Calculated properties

## bare W(100), one impact of a neutral 8 eV He atom, incident along the normal, on a line that passes 1.87 Å from W at the top and 0.60 Å from W 1.5 Å below the top, slab at 0 K, depths below the host's highest atom, negative above it
r2SCAN molecular dynamics results
remark: one trajectory, not a mean
lattice kinetic energy of the slab at time 0.7 fs: 0.00 eV
lattice kinetic energy of the slab at time 4 fs: 0.00 eV
lattice kinetic energy of the slab at time 7.4 fs: 0.00 eV
lattice kinetic energy of the slab at time 10.9 fs: 0.00 eV
lattice kinetic energy of the slab at time 14.8 fs: 0.01 eV
lattice kinetic energy of the slab at time 20.7 fs: 0.08 eV

## adsorbate-free amorphous Al2O3, one impact of a neutral 35 eV Ar atom, normal incidence, aimed at a point 0.1 Å from the middle of the widest gap between the top atoms, trajectory passing 0.60 Å from O 1.6 Å below the top and 1.78 Å from Al 1.7 Å below the top, slab at 0 K, depth measured down from the host's highest atom, negative above it
r2SCAN molecular dynamics results
remark: one trajectory, not a mean; a learned potential made the glass
lattice kinetic energy of the slab at time 279.1 fs: 9.54 eV

## β-Si3N4(0001) (clean, reconstructed surface), one impact of a neutral 50 eV Ar atom, off-normal angle 75°, line of incidence missing N at 0.5 Å below the top by 1.55 Å and Si at 0.9 Å below the top by 1.64 Å, substrate at 0 K, z measured downward from the highest host atom, z < 0 above
r2SCAN molecular dynamics results
remark: one trajectory, not a mean
lattice kinetic energy of the slab at time 168.1 fs: 3.61 eV

## (100) face of Si0.5Ge0.5 with a dimer reconstruction of 2×1 periodicity and one chemisorbed chlorine per dimer atom, one impact of a neutral 50 eV Kr atom, straight down the normal, aimed 0.53 Å off the Cl atom sitting 2.0 Å above the top and 1.22 Å off the Ge atom at the top, slab at 0 K, depth measured downward from the host's highest atom, negative above
r2SCAN molecular dynamics results
remark: one trajectory, not a mean
lattice kinetic energy of the slab at time 459.1 fs: 8.41 eV
lattice kinetic energy of the slab at time 543.1 fs: 7.04 eV

## clean MgO(100), one impact of a neutral 35 eV Ar atom, incident along the normal, aimed at a point 0.1 Å from the middle of the widest gap between the top atoms, on a line that passes 1.40 Å from O at the top and 1.45 Å from Mg at the top, slab at 0 K, depths below the host's highest atom, negative above it
r2SCAN molecular dynamics results
remark: the total energy wasn't well conserved; one trajectory, not a mean
lattice kinetic energy of the slab at time 30.1 fs: 12.14 eV
lattice kinetic energy of the slab at time 44.3 fs: 12.40 eV
lattice kinetic energy of the slab at time 125 fs: 9.62 eV
lattice kinetic energy of the slab at time 152.3 fs: 9.41 eV
lattice kinetic energy of the slab at time 186 fs: 8.75 eV
lattice kinetic energy of the slab at time 207.9 fs: 10.70 eV

## freely suspended single-layer graphene, one impact of a neutral 25 eV Ne atom, incident along the normal, aimed at a point 0.1 Å from the highest C atom, on a line that passes 0.10 Å from C at the top and 1.36 Å from C at the top, slab at 0 K, depths below the host's highest atom, negative above it
r2SCAN molecular dynamics results
remark: one trajectory, not a mean
lattice kinetic energy of the slab at time 0.8 fs: 0.00 eV
lattice kinetic energy of the slab at time 5 fs: 0.00 eV
lattice kinetic energy of the slab at time 9.3 fs: 0.09 eV
lattice kinetic energy of the slab at time 14.7 fs: 3.36 eV
lattice kinetic energy of the slab at time 15.8 fs: 5.26 eV
lattice kinetic energy of the slab at time 35.3 fs: 9.22 eV

## (100)-oriented Si slab with a 2×1 reconstruction and every dimer atom singly terminated by Br, one impact of a neutral 5 eV Cl atom, straight down the normal, aimed 0.93 Å off the Br atom sitting 2.1 Å above the top and 0.70 Å off the Si atom at the top, slab at 0 K, depth measured downward from the host's highest atom, negative above
r2SCAN molecular dynamics results
remark: one trajectory, not a mean
lattice kinetic energy of the slab at time 1.3 fs: 0.00 eV
lattice kinetic energy of the slab at time 13 fs: 0.00 eV
lattice kinetic energy of the slab at time 24.7 fs: 0.01 eV
lattice kinetic energy of the slab at time 36.6 fs: 0.05 eV
lattice kinetic energy of the slab at time 47.3 fs: 0.73 eV
lattice kinetic energy of the slab at time 56.3 fs: 2.02 eV

## bare anatase TiO2(101), one impact of a neutral 25 eV Ar atom, θ = 0°, aim point 0.1 Å from the topmost Ti atom, impact parameters 1.58 Å to O at the top and 0.10 Å to Ti at 0.9 Å below the top, T = 0 K, depth positive below the host's topmost atom and negative above
r2SCAN molecular dynamics results
remark: one trajectory, not a mean
lattice kinetic energy of the slab at time 1.2 fs: 0.00 eV
lattice kinetic energy of the slab at time 7.1 fs: 0.00 eV
lattice kinetic energy of the slab at time 13 fs: 0.00 eV
lattice kinetic energy of the slab at time 18.9 fs: 0.07 eV
lattice kinetic energy of the slab at time 26.3 fs: 1.69 eV
lattice kinetic energy of the slab at time 29 fs: 4.93 eV